DFT results

## Fm-3m LaS(100) on Fm-3m CaSe(100)
r2SCAN+rVV10 results
shortest interatomic distance across the interface: 2.87 Å
interface dipole (ID): -0.587 eV

## Fm-3m NiSi2(110) on F-43m AlSb(110)
r2SCAN+rVV10 results
shortest interatomic distance across the interface: 2.44 Å
interface dipole (ID): 0.201 eV

## P42/mnm RuO2(110) on P42/mnm ZnF2(110)
r2SCAN+rVV10 results
shortest interatomic distance across the interface: 1.98 Å
interface dipole (ID): -1.22 eV

## monoclinic Pt5Se4(001) deposited on orthorhombic PtGe2(101)
r2SCAN+rVV10 results
shortest interatomic distance across the interface: 2.49 Å

## tetragonal SnO(001) deposited on orthorhombic Bi2SiO5(100)
r2SCAN+rVV10 results
shortest interatomic distance across the interface: 2.86 Å
interface dipole (ID): -0.879 eV

## monoclinic TiS3(001) deposited on cubic Si(111)
r2SCAN+rVV10 results
shortest interatomic distance across the interface: 2.21 Å

## bcc Mo(100) deposited on tetragonal SnO2(100)
r2SCAN+rVV10 results
shortest interatomic distance across the interface: 1.85 Å
interface dipole (ID): -2.11 eV

## α-Al(100) deposited on orthorhombic BaMgF4(010)
r2SCAN+rVV10 results
shortest interatomic distance across the interface: 2.07 Å
interface dipole (ID): 1.33 eV

## rhombohedral LaCuO3(01-12) deposited on orthorhombic MoO3(100)
r2SCAN+rVV10 results
shortest interatomic distance across the interface: 2.53 Å
interface dipole (ID): -3.15 eV

## tetragonal TiAl3(001) deposited on orthorhombic BaB2Se6(001)
r2SCAN+rVV10 results
shortest interatomic distance across the interface: 2.40 Å
interface dipole (ID): -0.117 eV

## cubic Sc2O3(110) deposited on cubic C(110)
r2SCAN+rVV10 results
shortest interatomic distance across the interface: 1.44 Å

## cubic Fe(110) deposited on rhombohedral B6P(0001), coincidence cell 3
r2SCAN+rVV10 results
shortest interatomic distance across the interface: 2.00 Å
interface dipole (ID): 0.0877 eV

## Fm-3m VH2(110) on F-43m BAs(110)
r2SCAN+rVV10 results
shortest interatomic distance across the interface: 1.83 Å
interface dipole (ID): -1.22 eV

## Fm-3m Au(110) on Fd-3m Gd2Ti2O7(110)
r2SCAN+rVV10 results
shortest interatomic distance across the interface: 2.24 Å
interface dipole (ID): 1.09 eV

## I4/mmm In(001) on F-43m SiGe(110)
r2SCAN+rVV10 results
shortest interatomic distance across the interface: 2.63 Å
interface dipole (ID): -0.957 eV

## CsCl-type NdCd(100) deposited on cubic BaO(100), coincidence cell 2
r2SCAN+rVV10 results
shortest interatomic distance across the interface: 2.19 Å
interface dipole (ID): 3.00 eV